Computed values

formula & space group & method & formation energy per atom [eV atom⁻¹] \\
\hline
Cs8Co2S5I3 & Cm & r2SCAN+rVV10 & -1.24 \\